DFT results

crystal & symmetry & system & method & lowest zone-centre optic mode frequency (negative when imaginary) [cm-1] & mean high-frequency relative permittivity & polarization-averaged long-wavelength refractive index \\
\hline
SrO$_{2}$ (strontium peroxide) & Cmcm, no. 63 & (001) biaxial strain, ε = +1% & r2SCAN+D3(BJ) & 88.28 & 2.658 & 1.630 \\